Calculations on Ba8Sb4H2O (101) (I4/mmm, No. 139) (outermost layer Ba, subsurface Sb, Ba and H, from the bulk band edges) with DFT-HSE06 yield an ionization energy of 2.69 eV.
Calculations on the (101) surface of B2AsP (I-42d) (ending in half a plane of B over As, from the bulk band edges) with DFT-r2SCAN yield an ionization energy of 5.19 eV.